Simulation summary

Q: What does r²SCAN+D3(BJ) give for a sheet of Sn2GeSe6 (P-31m) (2 layers)?
A: The electron affinity is 5.5 eV.

Task: estimate the r²SCAN+rVV10 result for a 2D form of rhombohedral GaS (R-3m, No. 166) (1 layer thick).
Answer: electron affinity 3.6 eV

Task: estimate the GGA-PBEsol result for a 2D form of Bi4Sb2Te9.
Answer: electron affinity 4.4 eV

Task: estimate the HSE06@PBE result for a sheet of InGaSeTe (R3m) (3 layers) (remark: doubtful).
Answer: electron affinity 4.4 eV

Q: What does GGA-PBEsol give for rhombohedral NbLiO3(11-20) (R3c, No. 161) (7.7 Å slab)?
A: The electron affinity is 4.5 eV.
Experimentally, NbLiO3 (R3c) has an electron affinity of 1.5 eV.

Task: estimate the GGA-PBE result for orthorhombic AlSc2N3(100) (Cmc2_1, No. 36) (16.0 Å slab).
Answer: electron affinity 1.3 eV

Task: estimate the GGA-PBEsol result for tetragonal SrHBr(100) (P4/nmm, No. 129) (8.4 Å slab).
Answer: electron affinity 1.5 eV

Q: What does GGA-PBE give for a thin film exposing the (001) face of InCuNa2P2 (thickness of about 7 Å, with substitution of the outermost Na by Li)?
A: The electron affinity is 2.8 eV.